Calculated properties

Ni3Pd [No. 166], no spin by LAK (remark: doubtful: it includes the strain energy of another functional's geometry) → ΔE relative to the ferromagnetic (FM) start 280.9 meV per Ni atom
AlNiS7Y3 [No. 173], no spin by DFT-LDA (remark: doubtful: it includes the strain energy of another functional's geometry) → ΔE relative to the ferromagnetic (FM) start 41.30 meV per Ni atom
NiPd [No. 59], no spin by r2SCAN meta-GGA (remark: doubtful: it includes the strain energy of another functional's geometry) → ΔE relative to the ferromagnetic (FM) start 188.8 meV per Ni atom
CdNi2O4 [No. 227], no spin by PBE+U (remark: doubtful: it includes the strain energy of another functional's geometry) → ΔE relative to the ferromagnetic (FM) start 926.7 meV per Ni atom
NiWO4 [P2/c], no spin by DFT (PBE) → ΔE relative to the ferromagnetic (FM) start 531.5 meV per Ni atom
face-centered cubic Ni, spins alternating (001) planes by WC (remark: doubtful: it includes the strain energy of another functional's geometry) → ΔE relative to the ferromagnetic (FM) start 59.99 meV per Ni atom
Ni2O4Si spinel, no spin by DFT-LDA (remark: doubtful: it includes the strain energy of another functional's geometry) → ΔE relative to the ferromagnetic (FM) start 511.4 meV per Ni atom
Ni6Pt [No. 12], no spin by PW91 (remark: doubtful: it includes the strain energy of another functional's geometry) → ΔE relative to the ferromagnetic (FM) start 51.93 meV per Ni atom
L10 NiPt [P4/mmm], spins alternating (100) planes by DFT-LDA (remark: doubtful: it includes the strain energy of another functional's geometry) → ΔE relative to the ferromagnetic (FM) start -7.85 meV per Ni atom
Ni3Pd2 [No. 71], no spin by DFT-LDA (remark: doubtful: it includes the strain energy of another functional's geometry) → ΔE relative to the ferromagnetic (FM) start -9.06 meV per Ni atom